Simulation summary

With r2SCAN meta-GGA, we obtain for Mg<sub>Si</sub> in diamond cubic Si (Fd-3m) (defect with full tetrahedral symmetry, q = -2) a Mg–Si separation averaged over 4 neighbours of the defect's magnesium atom (64-site supercell, single-k-point sampling) of 2.487 Å and a total spin magnetic moment of 0 μ_B.